{"compound": "gaseous GeH2(NMe3)", "system": "name: dihydrido(trimethylamine)germanium", "method": "G0W0@ωB97X-D3(BJ)//ωB97X-D3(BJ)", "binding energy of occupied level 7 (counted from the highest, with levels of like energy grouped) [eV]": 15.2, "binding energy of occupied level 8 (counted from the highest, with levels of like energy grouped) [eV]": 16.9, "binding energy of occupied level 9 (counted from the highest, with levels of like energy grouped) [eV]": 17.9}
{"compound": "S(O)2(OH)(OOH) + SiH3(GeH3) reaction yielding H2SO4 + SiH2(OH)(GeH3) in water", "system": "non-ionized species at 1 mol·L⁻¹ in pure water, solvent not modeled explicitly", "method": "ωB97M-V/C-PCM//B3LYP-D4", "remark": "checked against only a few measurements", "Gibbs energy of reaction at 25 °C [kJ/mol]": -426.0}
{"compound": "reaction Ru(chd)(CO)3* → Ru(chd)(CO)2* + CO* on Ru(10-15) precovered with 11.8 H per nm²", "system": "1.69 nm² cell, chd: 1,3-cyclohexadiene", "method": "optB88-vdW//rev-vdW-DF2", "remark": "the same calculation in rev-vdW-DF2 missed its lab check on clean surfaces' barriers; no saddle, as the path falls straight to the products; the top lies below the separated reactants or products", "energy of the proposed path's top relative to the gas-phase reactant [eV]": -2.24}
{"compound": "reaction HfCpCl3(g) + Si2H6(g) → HfSi(s) + cyclo[CH(SiH3)CHCHCHCH](g) + 3 HCl(g)", "method": "r2SCAN+rVV10//rev-vdW-DF2", "remark": "this method missed its lab check, putting depositions too far uphill", "electronic reaction energy [eV]": 3.89, "reaction free energy with each gas at 1 bar (200 °C) [eV]": 2.72, "reaction free energy with each gas at 1 bar (300 °C) [eV]": 2.49, "reaction free energy with each gas at 1 bar (400 °C) [eV]": 2.26}
{"compound": "near-interfacial V_O defect with one Se atom added, a-SiO2 on a-InGaZnO4", "system": "1.3 Å from interface 1 on the amorphous InGaZnO4 side", "method": "HSE", "remark": "one site in one model; the passivant doesn't stay bonded at the defect; includes a wider rearrangement of the stack; an unsure charge correction; this method missed its lab check", "transition level above valence band of amorphous InGaZnO4 (+6/+4) [eV]": 1.42}
{"compound": "Ni(CH3CH(CH3)NCHCHNC(CH3)CH3) adsorbate on Ni2Al3(10-11) with Al termination", "method": "rev-vdW-DF2", "shortest bond from adsorbate Ni to surface Al [Å]": 2.31, "shortest bond from adsorbate C to surface Al [Å]": 2.12, "shortest bond from adsorbate N to surface Al [Å]": 1.96, "longest C-C bond length within the adsorbate [Å]": 1.53, "longest Ni-N bond length within the adsorbate [Å]": 2.12, "longest C-N bond length within the adsorbate [Å]": 1.52}
{"compound": "amorphous oxide of In and Zn in the atomic ratio 1:5", "system": "Zn atom (bonded to 3 O; to 4 O without the defect; 3.09 Å from the defect) at interstitial H (charge -1; as H on metal; nearest metals Zn at 1.6 Å, Zn at 1.9 Å, Zn at 2.1 Å, Zn at 3.0 Å and Zn at 3.1 Å)", "method": "r²SCAN", "remark": "not checked against measurements; a learned potential made the glass; usually not the lowest form at this charge; without the cell's charged background, about 0.2 eV higher per unit of positive charge; with the core hole its sign may differ", "initial-state Zn 1s binding-energy shift (relative to its element's mean in the defect-free film) [eV]": 0.68, "initial-state Zn 1s binding-energy shift (relative to the same atom without the defect) [eV]": 0.64}
{"compound": "amorphous oxide of In and Zn in the atomic ratio 5:1", "system": "O atom (bonded to 3 In and 1 Zn at 2.12 to 2.35 Å), defect-free, melt-quenched sample 4", "method": "LAK on r2SCAN geometries", "remark": "such values missed their lab check; a learned potential made the glass", "quadrupole coupling C_Q of ¹⁷O [MHz]": -3.17}